Computed values

1. hydroxylated wurtzite ZnO(0001), with 5.6 bridging OH per nm², Cl atom (in AlCl2; bonded to Al, and to Zn of the surface) of the adsorbed product of the step O-H* + AlCl3 → O-AlCl2* + HCl, coverage 0.92 per nm²: HSE06 ΔSCF on r2SCAN+rVV10 geometries (remark: not checked against measurements; the slab has an unscreened polarization field; the product may have lower forms) Cl 2p3/2 core-electron binding energy shift (ΔCEBE) relative to Cl bound to Al in an isolated AlCl₃ molecule -3.75 eV
2. isolated slab with 6 metal-atom layers built from bulk P21/c ZrO₂ in the (010) orientation, each surface carrying 2 added H₂O per 27 Å²: HSE06 on r2SCAN+rVV10 geometries (remark: not checked against measurements; sensitive to the arrangement of H) absolute value of the vacuum-level discontinuity across the film 0.56 eV, ionization energy shift with respect to the bare film (referenced to the bulk band edge, average of both faces) -2.31 eV